With PBEsol, we obtain for the (100) surface of orthorhombic OsB2 (Pmmn) (4.3 Å film) a work function Φ of 5.07 eV.